Calculated properties

[HSE06] K2Cd(SeO3)2 [R-3m]: calculated Eg^dir = 5.69 eV, crystal density = 4.09 g/cm^3, energy above the convex hull of competing phases = -14 meV per atom
[HSE06] magnesium chloride [Pbcn]: calculated Eg^dir = 6.17 eV [experiment: MgCl2 (R-3m): band gap 9.2 eV]
[HSE06+D3] Sn2IF3 [Pmmn]: calculated Eg^dir = 3.38 eV, crystal density = 5.23 g/cm^3, energy above the convex hull of competing phases = 32 meV per atom
[HSEsol] Ba3Ge7S17 [P1]: calculated Eg^dir = 2.77 eV, crystal density = 3.78 g/cm^3, energy above the convex hull of competing phases = 49 meV per atom
[HSE06] orthorhombic calcium hafnate: calculated Eg^dir = 6.16 eV
[HSE06] ZnTaO3F [P2_1]: calculated Eg^dir = 5.32 eV
[HSE06] NaLuTe2 [I4_1/amd]: calculated Eg^dir = 1.79 eV
[r2SCAN] Cs2VO2(AsO4) [P2_1/m]: calculated Eg^dir = 3.73 eV